DFT results

| Compound | System | Method | Distance from central Cr to ligand O [Å] | Distance from central Cr to ligand N [Å] | Angle N-Cr-N [degrees] | N–Cr–O angle [degrees] | Angle O-Cr-O [degrees] |
|---|---|---|---|---|---|---|---|
| gaseous CrO2(NEtMe)2⁺ | doublet, cation of: bis(ethylmethylamido)dioxochromium | ωB97X-D3(BJ) | 1.548 | 1.870 | 102 | 109 | 118 |